First-principles data

According to DFT (PBEsol), trigonal In$_{3}$PAsSb in P3m1 (remark: doubtful) has a C$_{44}$ of 21.68 GPa, a ν (Hill average) of 0.322, a Vickers hardness (empirical model) of 3.218 GPa, an aggregate compressional wave velocity V$_{P}$ of 3.872 km/s, a polycrystalline shear wave velocity of 1.986 km/s and an elastic Debye temperature θ$_{D}$ of 214.8 K.
According to DFT-LDA, tetragonal Pb$_{2}$ZrTiO$_{6}$ (PZT 50/50) in P4/mmm has a volume of 12.8 Å3/atom.